DFT results

Within r2SCAN+rVV10, the reaction O-H* + AlMe2(OiPr) → O-AlMe(OiPr)* + CH4 (AlMe2(OiPr) = isopropoxodimethylaluminium) on methyl-terminated amorphous SiO2 with residual OH (2.8 Si-CH3 and 1.4 OH per nm²), a model of SiOCH (1.45 nm² cell) (remark: this method missed its lab check on barriers; one patch of a glass that a learned potential made; the slab may have a lower form) is found to have an ETS − EIS, with the adsorbed state as initial state (IS) of 0.71 eV and a transition-state energy relative to the separated reactants of -0.75 eV.
The reaction Si2H5* + H* → SiH2* + SiH4(g) (elimination from an adsorbed fragment; the group's SiH3 leaves with the other site's H) at two neighbouring atoms of a step's edge (Si-Si2H5 and Si-H) on otherwise H-covered Si(001)-2×1 with unrebonded SB steps (4.73 nm² cell) was studied in HSE06-D3(BJ)//r2SCAN+rVV10 with a CCSD(T) cluster correction (remark: not checked against measurements), where its activation energy equals 2.85 eV and its reverse reaction barrier relative to the adsorbed product state equals 0.34 eV.